Within rev-vdW-DF2//r²SCAN+rVV10, the reaction N (adatom) + As (top layer) → N (top layer) + As (adatom) (incorporation of an adatom) on clean InAs(110) (1.57 nm² cell) (remark: not checked against measurements; includes a rearrangement of the surface) is found to have an energy change on incorporation (negative if favorable) of -0.15 eV. The reaction Pb (adatom) + As (top layer) → Pb (top layer) + As (adatom) (incorporation of an adatom) on clean arsenic-terminated silicon (001) surface, 2×1 (2.36 nm² cell) was studied in RPBE//r²SCAN+rVV10 (remark: not checked against measurements), where its energy change on incorporation (negative if favorable) equals 1.10 eV.